Calculated properties

compound, space group, system, functional, remark, result
Ru, Fm-3m, "in biaxial tension in (111), equal strains in the plane, free along its normal", PBEsol, not checked against measurements; in r2SCAN an instability sets in before the peak, theoretical biaxial strength at the first true-stress peak 45.9 GPa; in-plane equibiaxial strain ΔL/L0 at the stress peak 14 %
germanium(II) telluride (GeTe), R3m, "polar rhombohedral structure, in biaxial tension in (10-10), equal strains in the plane, free along its normal", HSE06 on r2SCAN geometries, "not checked against measurements; a rough estimate, from a coarse k-mesh; in r2SCAN an instability sets in before the peak", biaxial σ_ideal (est. at r2SCAN peak strain) 3.77 GPa